With DFT-PBEsol, we obtain for LiTaPtZn in F-43m (remark: without LO-TO splitting) a highest phonon wavenumber at q = 0 (without LO–TO splitting) of 424 cm⁻¹.

Calculations on Mg2BeTe3 in Cc with DFT-HSE06 (remark: without LO-TO splitting) yield a highest phonon wavenumber at q = 0 (without LO–TO splitting) of 434 cm⁻¹.